{"formula": "cubic perovskite strontium hafnate", "xc": "PBE", "Poisson's ratio (Hill)": 0.246, "polycrystalline longitudinal elastic wave velocity vl [km s⁻¹]": 6.351, "polycrystalline shear wave velocity [km s⁻¹]": 3.685, "Debye characteristic temperature from elastic data [K]": 503.1, "measured": "SrHfO3 (orthorhombic perovskite, Pnma): longitudinal speed of sound 6118 m/s (ceramic, 298 K, 91% dense, ultrasonic pulse-echo), transverse speed of sound 3531 m/s (ceramic, 298 K, 91% dense, ultrasonic pulse-echo), Debye temperature 490 K (ceramic, from elastic constants, 91% dense, ultrasonic pulse-echo)"}